Task: estimate the r²SCAN result for LiN₃ in C2/m, #12.
Answer: total magnetic moment per atom 0.00 Bohr magnetons per atom

Q: What does r²SCAN give for CoFe₆Ti in I4/mmm, #139?
A: The total magnetic moment per atom is 1.87 Bohr magnetons per atom.

Q: What does HSE06+D3 give for MgNa₂Si in F-43m, #216?
A: The total magnetic moment per atom is 0.00 Bohr magnetons per atom.

Task: estimate the HSE result for Ir₅Ag₃S₉ in C2/m, #12.
Answer: total magnetic moment per atom 0.00 Bohr magnetons per atom

Q: What does r²SCAN give for MgNi3Rh3P4 in P-6m2?
A: The total magnetic moment per atom is 0.00 Bohr magnetons per atom.

Q: What does r²SCAN give for V₂TiCN₂ in P6₃/mmc, #194?
A: The total magnetic moment per atom is 0.00 Bohr magnetons per atom.

Q: What does r²SCAN give for chalcopyrite SnZnP₂ in I-42d, #122?
A: The total magnetic moment per atom is 0.00 Bohr magnetons per atom.

Q: What does r2SCAN+U give for V₃Cu₂AgSr₂O₁₂ in C2/c, #15 (remark: the magnetic order is undecided)?
A: The total magnetic moment per atom is 0.05 Bohr magnetons per atom.

Q: What does r2SCAN+rVV10 give for InSbS in C2/m, #12?
A: The total magnetic moment per atom is 0.00 Bohr magnetons per atom.

Q: What does r²SCAN give for WY₆O₁₂ in R-3, #148?
A: The total magnetic moment per atom is 0.00 Bohr magnetons per atom.

Task: estimate the r²SCAN result for Y6Rh5Cu in Cmmm.
Answer: total magnetic moment per atom 0.00 Bohr magnetons per atom

Q: What does r2SCAN+rVV10 give for CuPt-ordered Ga2AsP in R3m?
A: The total magnetic moment per atom is 0.00 Bohr magnetons per atom.

Q: What does GGA-PBEsol give for Sc₄B₄CO in R3m, #160?
A: The total magnetic moment per atom is 0.00 Bohr magnetons per atom.

Task: estimate the r²SCAN result for TaHgO₃ in P-4n2, #118.
Answer: total magnetic moment per atom 0.00 Bohr magnetons per atom

Task: estimate the r²SCAN result for Al₃ZnRh₄ in Im-3m, #229.
Answer: total magnetic moment per atom 0.00 Bohr magnetons per atom

Q: What does r²SCAN give for MgAl2S4 in I-4?
A: The total magnetic moment per atom is 0.00 Bohr magnetons per atom.